| Formula | Space group | Theory | Optical birefringence | Index of refraction |
|---|---|---|---|---|
| Tl2HgSnTe4 | I-42m | r2SCAN, of the electrons alone | 0.295 | 3.706 |
| Ca2BiCl | R-3m | r2SCAN, of the electrons alone, at long wavelengths | 0.312 | 2.577 |